Compound & Symmetry & System & experimental value & Method & Result \\
\hline
Ag$_5$AuSn$_2$ & Pmm2, orthorhombic & - & - & PBE & volumetric mass density 10.40 g/cc; mean NN distance 2.974 Å; lattice parameter a 4.891 Å; unit cell dimension b 6.015 Å; c-axis length 5.283 Å; mean Au-site bond distance (CN = 12) 3.019 Å \\
In$_4$B$_3$P$_7$ & R3m, rhombohedral & - & - & PBE & volumetric mass density 4.260 g/cc; mean NN distance 2.214 Å; lattice parameter a 3.776 Å; c-axis length 67.11 Å; mean B-site bond distance (CN = 4) 2.182 Å \\
Nb$_6$PtAl & Pm$\bar{3}$, cubic & - & - & PBEsol & volumetric mass density 9.579 g/cc; mean NN distance 2.621 Å; lattice parameter a 5.131 Å; mean Nb-site bond distance (CN = 14) 2.982 Å \\
rock salt VC & Fm$\bar{3}$m, cubic & - & density 5.77 g/cm³ (face-centred cubic), a = 4.16 Å & r2SCAN & volumetric mass density 5.856 g/cc; mean NN distance 2.074 Å; lattice parameter a 4.149 Å; mean C-site bond distance (CN = 6) 2.074 Å \\
Ga7SbAs8 & Pm & - & - & r2SCAN & volumetric mass density 5.232 g/cc; mean NN distance 2.466 Å; lattice parameter a 6.646 Å; unit cell dimension b 8.117 Å; c-axis length 7.116 Å; cell angle beta (conventional cell) 90.60 degrees \\
willemite-II Si$_3$N$_4$ & - & under uniaxial strain of +0.8% in the [001] direction & unstrained Si3N4 (phase not stated): density 3.19 g/cm³ (fibre) & PBE & volumetric mass density 3.403 g/cc; mean NN distance 1.756 Å; min. Si–1NN distance 1.756 Å; distance from Si to its farthest first-shell neighbor 1.758 Å; average transverse strain -0.273 % \\
ZrSiO$_4$ & Cmmm, orthorhombic & - & ZrSiO4 (α, I41/amd): density 4.7 g/cm³ & PBEsol & volumetric mass density 4.927 g/cc; mean NN distance 1.853 Å; lattice parameter a 6.372 Å; unit cell dimension b 6.552 Å; c-axis length 2.959 Å; mean Zr-site bond distance (CN = 6) 2.071 Å \\
Mo₂TiWSe₈ & Pmm2 & - & - & rev-vdW-DF2 & volumetric mass density 7.045 g/cc; mean NN distance 2.541 Å; lattice parameter a 3.331 Å; unit cell dimension b 12.87 Å; c-axis length 5.804 Å; mean Se-site bond distance (CN = 3) 2.548 Å \\